Simulation summary

At the TM level, SnPd₂La₂ [P4/mbm, #127] (remark: doubtful: it includes the strain energy of another functional's geometry) shows a formation enthalpy of -0.9 eV per atom.

At the DFT-HSE06 level, orthorhombic antiperovskite Sr₃SiO shows a formation enthalpy of -1.4 eV per atom.